According to optB88-vdW//rev-vdW-DF2, cyclopentadiene adsorbed on Al-terminated Ni$_{2}$Al$_{3}$(10-11) (remark: the same calculation in rev-vdW-DF2 missed its lab check on binding energies) has a free energy of adsorption with harmonic vibrational contributions at 200 °C and 10 Pa of -0.65 eV, a free energy of adsorption with harmonic vibrational contributions at 300 °C and 10 Pa of -0.37 eV and a free energy of adsorption with harmonic vibrational contributions at 400 °C and 10 Pa of -0.10 eV.
According to PBE0-D3(BJ)//ωB97X-D3(BJ), the gas-phase dissociative ionization e⁻ + MgCpPh → MgCp + Ph⁺ + 2 e⁻ (remark: not checked against measurements) has a thermodynamic threshold (T = 0 K) of 11.23 eV.
At the r2SCAN meta-GGA level, Ge migration by the vacancy mechanism in ScAl in Pm-3m (starting from Ge on Sc's site and a vacancy of Sc, whose lowest pair has Ge moved to Al's site) shows a net Bader charge of the Ge atom in the transition state of -1.72 e, a μ(Ge) at the transition state of 0 μ_B, a transition-state relaxation volume of -13.2 Å3, a minimum Ge-Sc distance at the transition state of 2.80 Å and a minimum Ge-Al distance at the transition state of 2.85 Å.
According to r2SCAN+rVV10, initially bare rutile GeO2(110), after replacing 3.7 O per nm² by S (1.07 nm² surface cell) (remark: a rebuilt layer, which a real surface needn't reach; sensitive to the slab's thickness) has a ΔE$_{vac}$ vs. the unmodified surface (referenced to the potential deep in the slab) of -0.18 eV.
At the harmonic transition-state theory on rev-vdW-DF2 level, the reaction CN* → C* + N* on Al/Co-terminated CoAl(110) precovered with 3.3 I per nm² (surface cell area 0.91 nm²) (remark: this method missed its lab check on clean surfaces' barriers) shows a decadic logarithm of the forward rate coefficient in s⁻¹ at 200 °C of -12.0, a decadic logarithm of the forward rate coefficient in s⁻¹ at 300 °C of -7.8, a decadic logarithm of the forward rate coefficient in s⁻¹ at 400 °C of -4.8 and a log10 of the reverse rate constant in s⁻¹ at 300 °C, per site at unit coverages of -4.6.
According to HSE06 (partly with r2SCAN force constants) + T-matrix, a substitutional Co impurity at the Si site ($\mathrm{Co_{Si}}$) in 4H-SiC in P6$_{3}$mc (4H, Si(h) site, q = +1) (remark: not checked against measurements; the defect's scattering is probably a little low; a charged defect's resonance can depend on the cell's size; from a small supercell, whose images affect the defect strongly) has a lowest-lying phonon scattering resonance frequency, phase-shift derived, sharp or broad of 7.0 THz.
At the LC-ωPBE-D3(BJ)/SMD//B3LYP-D4 level, the aqueous cleavage of the Ge-O bond of GeH(SiH3)2-OH (a cluster model of SiGe) by F⁻ (3 further explicit waters, etchant at 1 mol/L, associative path) (remark: this method missed its lab check) shows a ΔG of the reactant complex vs. separated reactants (25 °C) of 28.2 kJ mol⁻¹, a Gibbs free energy of the intermediate (adduct) relative to the separated reactants at 25 °C of 49.7 kJ mol⁻¹ and a ΔG of the product complex vs. separated reactants (25 °C) of 94.0 kJ mol⁻¹.
At the PBEsol ΔSCF on r2SCAN+rVV10 geometries level, a Pd atom (in a molecule with no bond to the surface; bonded to 4 O) of intact adsorbed Pd(acac)2 on α-cristobalite SiO2(101) with 4.9 single silanols per nm² (coverage 0.61 per nm²) (remark: its lab check passed, but had no case like this; its calibration, in a metal, may not carry over; less sure for a transition metal in a compound) shows an E$_{B}$(Pd 3d5/2) (adsorbate-free surface E$_{vac}$ = 0, calibrated to one experimental line) of 343.59 eV.
At the r2SCAN on PBEsol geometries level, randomly placed Ti atoms on Ir sites in Ir in Fm-3m (5.8 per 100 lattice sites) shows a density of states at the Fermi level of 0.81 states/(eV atom).
At the PBEsol ΔSCF on HSE06 geometries level, a Ga atom (bonded to 3 N at 1.93 to 1.96 Å; 1.9 Å from the defect's centre; 4.4 Å into the GaN from the interface) (the higher in binding energy of 2 such) at an N vacancy (charge +1; 3.4 Å into the GaN from the interface) in a stack of SiO$_{2}$/GaN(1-100) (remark: atoms' shifts narrowly missed their lab check; one small model of the interface) shows a Ga 2p binding energy shift with respect to the same atom without the defect of 0.45 eV, an initial-state part of the defect-induced Ga 2p BE shift (same atom, with vs. without the defect) of 0.85 eV and a core-hole screening contribution to the Ga 2p shift with respect to the same atom in the absence of the defect of -0.40 eV.
According to r2SCAN-D4/SMD//B3LYP-D4 with no outer waters and a literature proton hydration energy, the acid dissociation [Sc(C$_{4}$H$_{4}$O$_{6}$)(H$_{2}$O)$_{4}$]⁺ ⇌ [Sc(C$_{4}$H$_{3}$O$_{6}$)(H$_{2}$O)$_{4}$] + H⁺ in water (ligand, in any protonation state: L-tartrate) (remark: the same calculation in ωB97M-V/SMD missed its lab check; the method's mean absolute error on like measurements is 4.0 log units) has an acid dissociation constant (pKa) at 25 °C of 2.6.
According to RPBE//r2SCAN+rVV10, a rearranged form of bare β-Si3N4(0001), after adsorbing 6.0 HF per nm² (1.50 nm² cell) (remark: a rebuilt layer, which a real surface needn't reach) has a ΔE$_{vac}$ vs. the unmodified surface (referenced to the potential deep in the slab) of -0.30 eV.
At the DD-r2SCAN level, an O vacancy complexed with a substitutional La impurity at the Zr site ($\mathrm{V_{O}}$–$\mathrm{La_{Zr}}$) in Hf1 O4 Zr1 in Pc (1Hf+2Zr-coordinated O site (mean 2.11 Å), net spin polarization 1 μB in the -2 charge state and 0 μB in the -3 charge state) (remark: one charge is never the lowest (negative U); the host also self-traps holes; such values missed their lab check) shows a photoluminescence linewidth at 0 K for recombination of a valence-band hole with the defect in charge state -3 of 0.46 eV.
According to HSE06//r2SCAN+rVV10, Cl-substituted GaN(0001) (8.6 NH$_{2}$ replaced per nm², top Ga initially 75% NH$_{2}$-capped and 25% NH$_{3}$-capped) (1.05 nm² surface cell) (remark: the polar slab has an unscreened field) has a ΔE$_{vac}$ vs. the unmodified surface (referenced to the potential deep in the slab) of 1.95 eV.
At the r2SCAN+rVV10 level, the reaction O-H* + Sn(NMe2)4 → O-Sn(NMe2)3* + HNMe2 (first ligand exchange) on germanium (100)-(2×1) surface passivated with one OH and one H per dimer, OH groups in a line on one side of the dimer row (1.28 nm² surface cell) (remark: this method missed its lab check on barriers) shows a transition-state energy relative to the adsorbed state of 0.03 eV, an apparent activation energy (TS relative to the separated reactants) of -1.15 eV, a barrier for the back reaction of the adsorbed products of 0.44 eV and an energetic span δE, max(E$_{j}$ − E$_{i}$) with state j after state i, desorption included of 0.46 eV.
According to LAK on r2SCAN geometries, an O atom (bonded to 1 In and 2 Ga; 3.11 Å from the defect) at an O vacancy (charge 0; the missing O was bonded to 2 In and 2 Ga; nearest metals Ga at 1.7 Å, In at 1.9 Å, Ga at 2.6 Å, In at 2.7 Å and Ga at 3.6 Å) in amorphous In-Ga-Zn oxide (In:Ga:Zn = 2:3:1) (remark: such values missed their lab check; a learned potential made the glass) has a ¹⁷O quadrupolar coupling constant C_Q of 5.68 MHz.
At the rev-vdW-DF2 level, the band of the antisymmetric C-H stretch of CH3 bonded to Si (6 modes per cell) at the reacting site after the step S-H* + SiMe3(NMe2) → S-SiMe3* + HNMe2 on ZnS(110) (B3 structure) with a partially dissociated H$_{2}$S layer (1:1 with surface Zn, one-third present as SH + H) (cell area 1.2 nm²) (remark: not checked against measurements; the product may have lower forms) shows an infrared intensity per cell for polarization perpendicular to the surface of 3.8 km/mol.
According to DFT-LDA, Pca21 La:HfO$_{2}$ (12.5% La on the cation sublattice, 3.12% compensating V_O on the O sublattice, dopants filling adjacent (001) cation planes in sequence) (stress-free Hf$_{28}$La$_{4}$O$_{62}$ cell, monodomain, 1 = long axis, 3 = polarization direction with fluorite as the nonpolar reference) (remark: not checked against measurements; the polar phase is strongly distorted) has a piezoelectric coefficient e$_{33}$ of -1.02 C m⁻², a piezoelectric coefficient e$_{31}$ of -0.35 C m⁻², a piezoelectric coefficient e$_{32}$ of -0.71 C m⁻², a piezoelectric coefficient e$_{15}$ of -0.03 C m⁻² and a piezoelectric coefficient e$_{24}$ of 0.47 C m⁻².
At the r2SCAN molecular dynamics level, the recoil ejection of Br from the surface of initially clean Mo(110) with 3.6 Br atoms added per nm² (primary knock-on atom Br in the topmost position, 3 Br–Mo bonds to the slab, directed along the normal toward vacuum, 0.84 nm² cell, 0 K) (remark: this method missed its lab check on differences between elements' cohesive energies; the fragment may still share charge with the slab where its flight was stopped; from the kinematics of one elastic head-on hit from behind, so not a sputtering threshold) shows a minimum He ion energy needed to transfer the threshold recoil energy of 23.6 eV, a minimum Ne ion energy needed to transfer the threshold recoil energy of 6.67 eV, a minimum Ar ion energy needed to transfer the threshold recoil energy of 4.83 eV, a minimum Kr ion energy needed to transfer the threshold recoil energy of 4.29 eV, a minimum Xe ion energy needed to transfer the threshold recoil energy of 4.56 eV and an electron energy E$_{e}$ required to produce the threshold recoil in a head-on elastic collision of 138 keV.
According to r2SCAN+rVV10, amorphous Si2N2O with 1.7 NH2, 3.4 OH and 3.4 NH per nm², after adsorbing 6.8 HCl per nm² (1.18 nm² cell) (remark: a rebuilt layer, which a real surface needn't reach; one patch of a glass that a learned potential made; the starting surface has a lower form) has a ΔE$_{vac}$ vs. the unmodified surface (referenced to the potential deep in the slab) of 1.32 eV.
According to r2SCAN on r2SCAN+rVV10 geometries, a Xe atom (in FXe; bonded to F, and to O of the surface) of reacted XeF2 (split into FXe (on O) and F (on Zn)) on wurtzite ZnO(10-10) fluorinated to 11.9 F/nm² (adsorbed at a surface density of 0.75 × 10¹⁴ per cm²) (remark: the surface is metastable, as it has a lower form; other products may be lower; less sure, as electrons probably drifted into a level that the hole pulls down) has a final-state partial charge on Xe from Bader analysis, including the charge of the core hole of 1.43 e and a screening electrons gained by the adsorbate with the core hole (Bader count, which overstates charge transfer) of 0.53.
According to r2SCAN meta-GGA, a free-standing 1.34 nm thick (100) film of cubic C1 Ta1 in Fm-3m (number of atomic layers N = 6) has a separation of atomic planes 1 and 2 from the top after relaxation of 2.202 Å, a separation of atomic planes 2 and 3 from the top after relaxation of 2.224 Å and a separation of atomic planes 3 and 4 from the top after relaxation of 2.246 Å.
At the HSE06 hybrid DFT level, a Te substitutional complexed with a C substitutional ($\mathrm{Te_{Si}}$–$\mathrm{C_{Si}}$) in Si (net spin moment: 1 μB for charge +1, 0 μB for charge 0) (remark: such barriers missed their lab check, and real ones can be far lower) shows a Marcus barrier for electron capture in charge state +1 of 0.52 eV, a classical hole trapping barrier from configuration-coordinate potential energy curves, defect charge 0 before capture of 0.48 eV and a hole capture barrier from Marcus theory (initial charge state 0) of 0.33 eV.
According to ωB97M-V/SMD//B3LYP-D4, the reaction of the F⁻ ion with Si(SiH$_{3}$)$_{3}$-H (a cluster model of Si) in water that breaks the Si-H bond (+1 explicit H2O, [etchant] = 1 M, associative route) (remark: this method missed its lab check; with so few waters the barrier may be far off) has a largest free energy barrier at 25 °C measured from the reactants or any preceding minimum of 71.7 kJ mol⁻¹, a lg(k/s⁻¹) per bond from Eyring theory at 25 °C and c(etchant) = 1 mol/L of 0.2 and a dilute-limit log k at 25 °C (k = second-order Eyring rate constant per bond in M⁻¹ s⁻¹) of 0.2.